Calculated properties

compound, case, functional, remark, result
atomic Zn on O-precovered Ru(0001) (11.8 O/nm²), periodic surface cell of 1.02 square nanometres, rev-vdW-DF2, this method missed its lab check on clean surfaces, adsorption energy (negative if bound) -0.69 eV; change in adsorption energy from the clean surface (positive if weaker) 0.95 eV
"AlN(0001), with NH2 on three in four of the top Al atoms and NH3 on the rest", "tetrakis(ethylmethylamido)hafnium adsorbed, 1.00 nm² cell", r2SCAN+rVV10, crowded by its periodic images; the polar slab has an unscreened field, "change in the cell's dipole moment on adsorption (positive if its positive end points outward) -0.08 e Å; zero-point correction to the adsorption energy 0.03 eV; harmonic entropy of adsorption (250 °C, 1 bar) -230 J/(mol K)"